Computed values

Crystal & Space group & Theory & Remark & Result \\
\hline
B$_{2}$Mn$_{3}$Y & P6/mmm & r²SCAN & - & 4d-projected local density of states at the Fermi level per eV per yttrium atom 0.49; 3d-projected local density of states at the Fermi level per eV per manganese atom 0.80; 2p-projected local density of states at the Fermi level per eV per boron atom 0.13 \\
Y$_{3}$IrS$_{2}$ & I4/mmm & r²SCAN & - & L* 61; color coordinate a* 1; CIE b* -12; C*$_{ab}$ 12 \\
Heusler Cu$_{2}$HfAl & Fm$\bar{3}$m & r²SCAN & - & density of states at the Fermi level 0.28 per eV per atom \\
NdAl2Ge2 & P-3m1 & r²SCAN & - & L* 73; color coordinate a* -1; CIE b* -4; C*$_{ab}$ 4 \\
C$_{38}$H$_{32}$O$_{4}$Si$_{4}$ & P$\bar{1}$ & r2SCAN+rVV10 shifted to the HSE06 gap & - & refractive index n at 35° from [010] (λ = 589 nm) 1.69; 589 nm refractive index for polarization 26° off the c-axis 1.83; refractive index at 589 nm in a direction 28° from the a axis 2.09 \\
CuZn & C2/m & r²SCAN & - & interband part of Im ε(ω) at a photon energy of 0.5 eV 39; interband part of Im ε(ω) at a photon energy of 0.75 eV 13; interband part of Im ε(ω) at a photon energy of 1 eV 5.5; interband part of Im ε(ω) at a photon energy of 1.25 eV 4.3; interband part of Im ε(ω) at a photon energy of 1.5 eV 5.8; interband part of Im ε(ω) at a photon energy of 2 eV 5.5 \\
ordered Ba$_{0.5}$Sr$_{1.5}$CuCoO$_{6}$ & Cmm2 & r2SCAN+U & - & E$_{form}$ -1.7 eV/atom \\
AgZn5Al6 & Cmmm & r²SCAN & - & reflectance (λ = 450 nm) 83 %; reflectance (λ = 550 nm) 75 %; reflectance (λ = 633 nm) 78 %; reflectance (λ = 650 nm) 80 % \\
BaYAgS$_{3}$ & Cmcm & r2SCAN+SOC & - & E$_{g}$ (r2SCAN+SOC) 1.99 eV \\
Am$_{2}$(C$_{2}$O$_{4}$)$_{3}$·6H$_{2}$O & P$\bar{1}$ & r2SCAN+rVV10 & - & E$_{VBM}$ − E$_{VBM}$(opposite spin) 1.62 eV; onset of opposite-spin states above the bottom of the conduction band 1.40 eV \\
MnIn4SnS8 & R3m & r²SCAN & metallic, and in good metals electrons carry most of the heat & B/G 2.58; longitudinal elastic wave velocity (v$_{l}$) 4.48 km/s; shear wave velocity 2.26 km/s; average acoustic velocity 2.54 km/s; Debye temperature (Θ$_{D}$) 265 K; κ$_{min}$ 0.62 W/(m K) \\
KTmCl$_{4}$ & C2/c & r2SCAN+rVV10 & - & effective mass of electrons 3.10 m_0 \\
Ti2W2Mn & I4/mmm & r²SCAN & - & resistivity × MFP, worst axis 15.5 ×10⁻¹⁶ Ω m²; degree of spin polarization of the current -21 % \\
SrPdGa & Pnma & r²SCAN & - & L* 80; color coordinate a* -3; CIE b* 9; C*$_{ab}$ 9 \\
C$_{7}$H$_{3}$N$_{4}$I & P2$_{1}$ & r2SCAN+rVV10 & - & mean C Bader volume 10.1 Å³; mean H Bader volume 6.4 Å³; mean N Bader volume 15.1 Å³; mean I Bader volume 41.3 Å³ \\
Cu$_{3}$GaTe$_{4}$ & R3m & r2SCAN+rVV10 & - & V/N 26 Å^3/atom \\